Computed values

| formula | space group | system | method | remark | result |
|---|---|---|---|---|---|
| gaseous CuCl(NH2)⁺ | - | singlet, rearranged, cation of: amidochlorocopper | ωB97X-D3(BJ) | - | energy of zero-point vibrations 0.805 eV; lowest harmonic vibrational frequency 120 cm-1; highest harmonic vibrational frequency 3548 cm-1 |
| indium gallium zinc oxide | R3m, #160 | Er replacing In, ordered model, neutral, 1e20 defects/cm³ | HSE06 (partly with r2SCAN force constants) + T-matrix and Boltzmann transport | the same calculation in r2SCAN missed its lab check; the real, disordered material conducts heat much less well | mode-averaged phonon-defect scattering rate at ν = 0.5 THz 0.0045 ns⁻¹; mode-averaged phonon-defect scattering rate at ν = 1 THz 0.081 ns⁻¹; mode-averaged phonon-defect scattering rate at ν = 1.5 THz 0.93 ns⁻¹; mode-averaged phonon-defect scattering rate at ν = 2 THz 41 ns⁻¹; mode-averaged phonon-defect scattering rate at ν = 3 THz 21 ns⁻¹; mode-averaged phonon-defect scattering rate at ν = 4 THz 38 ns⁻¹ |
| aqueous [Fe(CN)5(H2O)]³⁻ | - | octahedral, singlet, ligand bound by 5 C; ligand, in any protonation state: cyanide | B3LYP-D4/C-PCM with no outer waters | a species may have a lower form | highest harmonic vibrational frequency 3834 cm-1 |
| amorphous In-Ga-Zn oxide (In:Ga:Zn = 1:3:2) | - | O atom (bonded to 3 In and 1 Zn; 3.16 Å from the defect) at an O vacancy (charge 0; the missing O was bonded to 1 In, 1 Ga and 1 Zn; nearest metals Ga at 1.4 Å, Zn at 1.6 Å, In at 2.4 Å, Ga at 3.1 Å and In at 3.4 Å) | DFT (r2SCAN) | not checked against measurements; a learned potential made the glass; with the core hole its sign may differ | initial-state ΔBE(O 1s) vs. the O mean in the defect-free film -0.60 eV; ΔE_B(O 1s, initial state) with respect to the same site in the defect-free cell 0.05 eV |
| unpassivated NiAl(110) surface | - | etch step NF3(g) → F (on 1 Al) + 2 F (each on 2 Al) + N (on 2 Al and 2 Ni) (NF3 breaking its N-F bond), 0.92 nm² cell | r2SCAN+rVV10 | not checked against measurements | adsorption energy of the reactant in the initial state, negative when bound -0.15 eV; ΔE from the separated reactants to the product -10.31 eV |
| WF6 adsorbed on hydroxylated β-Ga2O3(010), with 5.8 terminal OH and 5.8 bridging OH per nm² | - | coverage 0.73 per nm², intact | RPBE-D3//r2SCAN+rVV10 | not checked against measurements; at best metastable, as a reacted form is lower in r2SCAN+rVV10; a bond of the surface opens | E_slab+ads − E_slab − E_ads,free -0.26 eV |
| amorphous Al2O3 with 7.2 OH per 100 Å² of surface | - | reaction O-[C2H6ClSi]* + MoO2Cl2 → O-MoOCl2(O[C2H6ClSi])* at a full inhibitor layer of dichlorodimethylsilane (bound by SiMe2Cl2 + H* → SiC2H6Cl* + HCl; 3.6 per nm²), less one molecule per cell,, 1.11 nm² cell | rev-vdW-DF2//r2SCAN+rVV10 | not checked against measurements; one patch of a glass that a learned potential made; the slab has a lower form | E_TS − E(separated reactants) 0.36 eV; activation barrier relative to the adsorbed state 0.90 eV; reaction energy from the separated reactants to the adsorbed products -0.88 eV |
| sinoite (Si2N2O) | - | Va_O-N_O associate, charge 0, spin 1/2, about Cs symmetry, nucleus: N with 2 Si at 1.69 Å, part of the defect and with the most spin | hybrid DFT (HSE06) | - | p-orbital spin population in the atom's PAW sphere 0.519 electrons |
| the gas-phase insertion SiHCl3 + SiCl2 → SiHCl2SiCl3 | - | - | transition-state theory with Eckart tunneling on r2SCAN-D4//ωB97X-D3(BJ) | the same calculation in ωB97M-V missed its lab check on rates; may be far slower at low pressure | log₁₀ of the second-order rate constant (cm³ molecule⁻¹ s⁻¹) in the infinite-pressure limit at 100 °C -19.4; log₁₀ of the second-order rate constant (cm³ molecule⁻¹ s⁻¹) in the infinite-pressure limit at 200 °C -18.4; log₁₀ of the second-order rate constant (cm³ molecule⁻¹ s⁻¹) in the infinite-pressure limit at 300 °C -17.8; log₁₀ of the second-order rate constant (cm³ molecule⁻¹ s⁻¹) in the infinite-pressure limit at 400 °C -17.4 |
| clean Ru(0001) | - | aniline adsorbed, 1.01 nm² cell | r2SCAN+rVV10 | - | shortest C–Ru distance between the molecule and the surface (C in the molecule, Ru in the surface) 2.15 Å; shortest N–Ru distance between the molecule and the surface (N in the molecule, Ru in the surface) 2.21 Å; largest relative increase in intramolecular C–C bond length on adsorption 4 %; net Bader charge of the adsorbed molecule -0.29 e |
| m-HfO2 | - | Ru_i, charge +2, spin 1, about Ci symmetry, nucleus: Hf with 7 O at 2.03 to 2.23 Å, 3.8 Å from the atom with the most spin, mean of 2 alike | hybrid DFT (HSE06) | the ground state is unsure | spin-up minus spin-down electron count in the atom's Voronoi cell 0.003 electrons; integrated d spin density inside the atomic PAW sphere 0.003 electrons |
| gas-phase ion-pair formation e⁻ + Ti(NEtMe) → Ti⁻ + NEtMe⁺ (rearranged) + e⁻ | - | - | B2GP-PLYP-D3(BJ)//ωB97X-D3(BJ) | not checked against measurements; a ground state's spin is unsure | 0 K thermochemical threshold energy 8.01 eV |